Calculated properties

crystal & space group & method & remark & result \\
\hline
Ga2SnGeSe2 & R3m & LDA & without LO-TO splitting & highest zone-center phonon frequency 285 cm-1 \\
tetragonal CuRb2KO2 & #139 & r²SCAN & - & volume 23.7 Å³/atom \\